Simulation summary

According to DFT-r2SCAN, GaAl3N2Sb2 (Cmm2) has a N(E) within ~0.2 eV of EF of 0.201 states/eV per atom. According to LAK, tetragonal Ru₃Nb (I4/mmm, No. 139) (keeping the NbAl₃ lattice) has a N(E) within ~0.2 eV of EF of 1.228 states/eV per atom and a mean Fermi velocity ⟨vF⟩ of 3.842 10⁵ m/s.